DFT results

Crystal  Symmetry  Functional  Bulk modulus B [GPa]
Ca3InO  Pm-3m  r²SCAN  54
MoCuGe24Si32P6  P1  r²SCAN  83
Heusler Ni2NbGa  -  r²SCAN+rVV10  209
La3Ni4Si4  Immm  PBEsol  113
Th3ScN (thorium scandium nitride)  Pm-3m, no. 221  r²SCAN  85
Li2Cr3SbO8  P63mc, no. 186  r²SCAN+U  164
B2 NiGa  Pm-3m, no. 221  r²SCAN  179
HfZrS6 (hafnium zirconium sulfide)  Pm, no. 6  r²SCAN+D4  40